{"formula": "VAuGa", "sg": "P21/m", "xc": "r²SCAN", "V 3d orbital occupancy per atom": 4.0, "normalized first moment of the occupied V 3d projected density of states about E_F [eV]": -1.61, "Au 5d orbital occupancy per atom": 9.5, "normalized first moment of the occupied Au 5d projected density of states about E_F [eV]": -5.45, "Ga 4s orbital occupancy per atom": 1.3, "normalized first moment of the occupied Ga 4s projected density of states about E_F [eV]": -7.03}
{"formula": "ZnZr6N4", "sg": "Cmcm", "xc": "r²SCAN", "PDOS(E_F) of zinc 3d orbitals per eV per atom of Zn": 0.024, "PDOS(E_F) of zirconium 4d orbitals per eV per atom of Zr": 0.54, "PDOS(E_F) of nitrogen 2p orbitals per eV per atom of N": 0.072}
{"formula": "trigonal YbBPO5", "sg": "P3221, no. 154", "xc": "r2SCAN shifted to the HSE06 gap", "ordinary refractive index at 589 nm": 1.71, "index of refraction along c at a wavelength of 589 nm": 1.73}
{"formula": "triclinic PtC10N2H8Cl2F2", "sg": "P-1, no. 2", "xc": "r2SCAN+rVV10", "single-crystal elastic constant C44 [GPa]": 6.5, "single-crystal elastic constant C55 [GPa]": 6.0, "single-crystal elastic constant C66 [GPa]": 5.0, "single-crystal elastic constant C14 [GPa]": -0.4, "single-crystal elastic constant C15 [GPa]": 0.3, "single-crystal elastic constant C16 [GPa]": 2.4}
{"formula": "orthorhombic ScRuAl4", "sg": "Pmma, no. 51", "xc": "r²SCAN", "volume [Å^3/atom]": 17}
{"formula": "ScNi6In6", "sg": "Immm", "xc": "r²SCAN", "shear modulus [GPa]": 56.0, "modulus of elasticity in tension [GPa]": 146, "negative ratio of transverse to axial strain": 0.30, "density [g/cm³]": 8.67, "modulus of hydrostatic compression [GPa]": 124, "elastic anisotropy index Aᵁ": 0.32}
{"formula": "Na3AgCl4", "sg": "I4/mmm", "xc": "r²SCAN", "VB1–VB2 splitting [eV]": 0.49}
{"formula": "orthorhombic La2Ni2ZnGa3", "sg": "Cmmm, no. 65", "xc": "r²SCAN", "B_0 [GPa]": 88}
{"formula": "triclinic Ca3W3N5", "sg": "P-1, no. 2", "xc": "r²SCAN", "single-crystal elastic constant C45 [GPa]": -1.1, "single-crystal elastic constant C46 [GPa]": -10.0, "single-crystal elastic constant C56 [GPa]": -8.4}
{"formula": "Ca3Au9Al2", "sg": "Immm", "xc": "r²SCAN", "mean Bader charge on calcium atoms [e]": 1.47, "mean Bader charge on gold atoms [e]": -0.87, "mean Bader charge on aluminum atoms [e]": 1.70}
{"formula": "In4Sn2Bi", "sg": "R-3m", "xc": "r²SCAN", "real part of the relative permittivity at 633 nm": -36, "imaginary permittivity ε″ at 633 nm": 21}
{"formula": "monoclinic Y2CoF8", "sg": "C2/m, no. 12", "xc": "r2SCAN+U", "volume [Å^3/atom]": 13}
{"formula": "orthorhombic Mg5FeRh6", "sg": "Immm, no. 71", "xc": "r²SCAN", "resistivity–mean free path product along the worst axis [×10⁻¹⁶ Ω m²]": 13.8}
{"formula": "hexagonal Hf3Ti2Sb3", "sg": "P63/mcm, no. 193", "xc": "r²SCAN", "bare conduction-electron plasma energy E_p [eV]": 2.36, "minimum Drude plasma frequency over polarization directions [eV]": 2.21, "lowest bulk plasmon energy [eV]": 18.00, "total solar absorptance of an opaque surface [%]": 47, "visible light transmittance of a 10 nm film [%]": 25, "spectral width of the hyperbolic regime [eV]": 0.00}
{"formula": "triclinic Zn2Fe(PO4)2", "sg": "P-1, no. 2", "xc": "r2SCAN+U", "energy above the hull (EAH) [meV atom⁻¹]": 5, "density [g/cm³]": 3.97}
{"formula": "Sr4Sn2Bi5", "sg": "P2/m", "xc": "r2SCAN+rVV10", "Sn 5s orbital occupancy per atom": 1.6, "normalized first moment of the occupied Sn 5s projected density of states about E_F [eV]": -7.25, "Sn 5p orbital occupancy per atom": 3.2, "normalized first moment of the occupied Sn 5p projected density of states about E_F [eV]": -2.27, "Bi 6s orbital occupancy per atom": 1.9, "normalized first moment of the occupied Bi 6s projected density of states about E_F [eV]": -10.76}